{"compound": "monoclinic Ge2Si", "space_group": "C2/m", "system": "antimony substituting for germanium (next to 3 Ge and 1 Si), +0.5% equibiaxial strain in (001) ∥ cubic {311}, replacing 1 in every 24", "method": "PET-MAD-S 1.6 (machine-learned potential)", "substitution energy [eV]": 0.69}
{"compound": "orthorhombic In4AlP5(100) surface", "space_group": "Imm2", "system": "8.3 Å thick film", "method": "DFT (PBE)", "surface energy [J/m²]": 0.62}